Calculated properties

We ran r2SCAN on P_C substitutional defect at a 90° Shockley partial with C core in SiC (F-43m) (Burgers vector 1/6⟨112⟩, line along ⟨110⟩, glide plane (111), core structure: glide set, with the double-period reconstruction, one defect per 12.3 Å of line) and found that its shortest interatomic distance to P at the core in charge state +1 is 1.82 Å, its Löwdin Q(P), core site, charge state +1 is 0.28 e, its distance r from the core center, most stable site, charge state +1 is 0.6 Å and its excess Voronoi volume, in the undecorated dislocation core, of the lowest-energy site for defect charge +1 is -4.4 %.

When P on As's site at the Ga core of the Lomer edge dislocation in GaAs (F-43m) (Burgers vector 1/2⟨110⟩, line along ⟨110⟩, glide plane (001), core structure: 5/7 ring, one defect per 16.0 Å of line) is calculated with r2SCAN (remark: the crystal between the cell's cores is strongly sheared), the nearest-neighbor distance of P in bulk, q = 0 is 2.39 Å, the Löwdin partial charge of P in the bulk for the 0 charge state is -0.07 e and the bulk defect relaxation volume (q = 0) is -5.4 Å3.